* CNVW (P2/m): PET-OMat-S (machine-learned potential) lowest q = 0 optical phonon frequency ν_opt (minus sign if imaginary) 152.3 cm-1